Computed values

| formula | symmetry | case | theory | Seebeck coefficient at 900 K (doping 1e+18 per cm³) [μV/K] | Seebeck coefficient at 900 K (doping 1e+19 per cm³) [μV/K] | Seebeck coefficient at 900 K (doping 1e+20 per cm³) [μV/K] |
|---|---|---|---|---|---|---|
| MgZn2S3 | Cmc21 | electrons | r²SCAN with spin–orbit coupling | -452 | -258 | -99 |